According to HSE06, FeCo2Ga [Fm-3m] has a mean density of states in a window of roughly ±0.4 eV centred on E_F of 0.558 states/eV per atom, a spin polarization around the Fermi energy of -56.09 % and a maximum spin magnetic moment on a single atom of 3.231 μB. At the revTPSS level, bromine substituting for sulfur (site 2 of 3) in trigonal Pt1 S3 Sn1 Te1 [P3m1, no. 156] (1 in 12) (remark: doubtful: it includes the strain energy of another functional's geometry) shows a ΔE_sub of 0.85 eV. According to PBEsol, tetragonal Co12 Nb1 Ta1 Ti2 [P4/mmm, no. 123] has a lattice parameter along the a axis of 7.118 Å and a length of lattice vector c of 3.556 Å. At the MS-B86bl level, a neutral iridium monovacancy (site 1 of 2) in hexagonal Cr1 Ir6 V1 [P-6m2, no. 187] (24-atom cell) shows a mean density of states in a window of roughly ±0.4 eV centred on E_F of 0.671 states/eV per atom. At the HISS level, hexagonal Am1 C1 O5 Rb1 [P6_3/mmc, no. 194] shows a maximum spin magnetic moment on a single atom of 3.454 μB. At the PBEsol level, the (010) face of monoclinic Cu1 Ga3 In1 [P2_1/m, no. 11] (5.8 Å film) shows a surface energy γ of 0.77 J m⁻². At the LDA level, a neutral indium monovacancy (site 1 of 7) in trigonal As3 Ga1 In7 P5 [P3m1, no. 156] (48-atom cell, from the pure elements) (remark: doubtful: it includes the strain energy of another functional's geometry) shows a ΔE_f of 4.04 eV. At the PBEsol level, the (11-20) surface of CrWN2 [R3m] (4.3 Å film) (remark: not the ground state) shows a mean density of states in a window of roughly ±0.2 eV centred on E_F of 0.704 states/eV per atom, a spin polarization around the Fermi energy of 7.61 % and a maximum spin magnetic moment on a single atom of 1.086 μB. According to PBEsol, rhombohedral Br6 Na3 Sm1 [R-3, no. 148] has a mean density of states in a window of roughly ±0.2 eV centred on E_F of 0.819 states/eV per atom, a spin polarization around the Fermi energy of 100 % and a maximum spin magnetic moment on a single atom of 5.205 μB. According to PET-OMat-S (machine-learned potential), the (001) face of orthorhombic Ba1 Ga2 Ni1 [Cmcm, no. 63] (3.5 Å film) has a surface energy γ of 0.79 J m⁻². At the PBEsol level, neutral interstitial hydrogen in orthorhombic Ge3 Ti5 [Fmmm, no. 69] (32-atom cell) shows a mean density of states in a window of roughly ±0.4 eV centred on E_F of 0.969 states/eV per atom. At the WC level, a neutral tin monovacancy (4-fold site) in hexagonal Au2 Sn3 [P6_3/mmc, no. 194] (40-atom cell, Sn-rich) (remark: doubtful: it includes the strain energy of another functional's geometry) shows a ΔE_f of 1.05 eV. At the PET-OMat-S (machine-learned potential) level, monoclinic Ca6 Cu2 Ni1 Rh1 [Pm, no. 6] shows a K_0 of 36 GPa. At the HSE06 level, the (10-10) surface of FeNi2 [P-62m] (5.9 Å film) (remark: doubtful: the cells may be in different spin or electronic states, so their differences needn't come from the stated change) shows a work function φ of 4.63 eV. According to PBEsol, a (001) film of KMnO4 (about 11 Å thick) has a valence band maximum below the vacuum level of 7.58 eV. At the GFN1-xTB (tight binding) level, tetragonal C1 Si7 [P-4m2, no. 115] shows a mean density of states in a window of roughly ±0.4 eV centred on E_F of 0.092 states/eV per atom. At the r2SCAN level, Pd substituting for Pt (4-fold site) in YPt4Ga2Al [R-3m] (1 in 16) shows a ΔE_sub of 0.58 eV. According to HISS+SOC, the (10-11) face of rhombohedral B1 Rb1 S2 [R-3c, no. 167] (11.2 Å film) (remark: doubtful: it includes the strain energy of another functional's geometry) has a surface energy γ of 0.15 J m⁻². According to PBEsol, the (110) surface of LaYAgCu [P4mm] (7.5 Å film) has a work function φ of 3.16 eV. According to PBEsol, Li substituting for Ag (13-fold site) in Pd2Ag7 [P-62m] (1 in 21) has a ΔE_sub of -0.58 eV. At the r2SCAN level, the (110) face of tetragonal In1 Pu1 [P4/mmm, no. 123] (6.6 Å film) shows a surface energy γ of 0.83 J m⁻². According to HSE12, the (11-20) face of rhombohedral Ca1 La1 P1 Te1 [R3m, no. 160] (10.8 Å film) has a theoretical direct band gap of 1.514 eV. According to r2SCAN, LiYbW2O8 [P2/c] has a mean density of states in a window of roughly ±0.4 eV centred on E_F of 1.032 states/eV per atom. According to vdW-DF2, the (0001) surface of ZrTi6Ge4 [R-3m] (7.0 Å film) has a work function φ of 4.81 eV.